Task: estimate the HSE06 + spin-orbit coupling result for positive charge carriers (holes) in Al4GeO8 in C2/m, #12 (remark: The holes are so heavy that they may hop rather than move in bands, which the calculation assumes).
Answer: thermopower at 900 K for a doping level of 1e+18 cm⁻³ 802 μV K⁻¹, thermopower at 900 K for a doping level of 1e+19 cm⁻³ 603 μV K⁻¹, thermopower at 900 K for a doping level of 1e+20 cm⁻³ 405 μV K⁻¹ and thermopower at 900 K for a doping level of 1e+21 cm⁻³ 208 μV K⁻¹

Q: What does HSE06 + spin-orbit coupling give for TeSe2 in P-3m1?
A: The σa/τ (undoped, 300 K) is 0.059 ×10¹⁸ per Ω m s, the σa/τ (undoped, 600 K) is 0.90 ×10¹⁸ per Ω m s, the σa/τ (undoped, 900 K) is 2.9 ×10¹⁸ per Ω m s, the relaxation-time-normalized electrical conductivity of the undoped crystal parallel to the c axis at room temperature is 0.045 ×10¹⁸ per Ω m s, the relaxation-time-normalized electrical conductivity of the undoped crystal parallel to the c axis at 600 K is 0.51 ×10¹⁸ per Ω m s and the relaxation-time-normalized electrical conductivity of the undoped crystal parallel to the c axis at 900 K is 1.4 ×10¹⁸ per Ω m s.

Q: What does r²SCAN + spin-orbit coupling give for positive charge carriers (holes) in BaNbO2N in P4mm, #99?
A: The thermopower at room temperature for a doping level of 1e+18 cm⁻³ is 720 μV K⁻¹, the thermopower at room temperature for a doping level of 1e+19 cm⁻³ is 522 μV K⁻¹, the thermopower at room temperature for a doping level of 1e+20 cm⁻³ is 326 μV K⁻¹ and the thermopower at room temperature for a doping level of 1e+21 cm⁻³ is 152 μV K⁻¹.

Q: What does r²SCAN give for A-type lutetium oxide?
A: The centroid of the Lu-projected phonon DOS is 136 1/cm and the centroid of the O-projected phonon DOS is 420 1/cm.

Q: What does r²SCAN + spin-orbit coupling give for electrons in SrHfGeO5 in C2/c?
A: The maximum power factor per unit relaxation time (PF/τ) at room temperature is 2.8 ×10¹⁰ W/(m K² s), the maximum power factor per unit relaxation time (PF/τ) at 600 K is 7.5 ×10¹⁰ W/(m K² s) and the maximum power factor per unit relaxation time (PF/τ) at 900 K is 13 ×10¹⁰ W/(m K² s).

Q: What does r²SCAN+U+rVV10 give for molybdenum pentoxide in Pmmn, #59 (for T = 600 K)?
A: The third-order force as a percentage of the second-order force for classical thermal displacements is 21, the percent 4-phonon contribution to τ⁻¹ of heat-carrying phonons is 15 and the coherence contribution to lattice thermal conductivity in percent is 7.

Task: estimate the r²SCAN and r²SCAN+rVV10 result for LiBrO4·3H2O in P63mc, #186 (remark: signs depend on the cell's orientation).
Answer: bare electronic contribution to r33 -0.19 pm/V, bare electronic contribution to r13 0.53 pm/V and bare electronic contribution to r51 0.57 pm/V

Measurements on LaOCl (P4/nmm) find a formation enthalpy of -1011 kJ/mol.
Task: estimate the r²SCAN result for tetragonal LaOCl in P4/nmm.
Answer: enthalpy of formation -3.51 eV per atom